Computed values

- Ba3ZnSb2O9 (P63/mmc): r²SCAN rigidity modulus 46 GPa, E-modulus 123 GPa